Within DFT-r2SCAN, a tantalum-for-lanthanum substitution (Ta_La) in rhombohedral LaAlO3 (#167) is found to have a net atomic charge of Ta from Bader analysis, defect charge state +2 of 2.99 e, a net atomic charge of Ta from Bader analysis, defect charge state +1 of 2.52 e, a net atomic charge of Ta from Bader analysis, defect charge state 0 of 2.07 e and a net atomic charge of Ta from Bader analysis, defect charge state -1 of 1.76 e.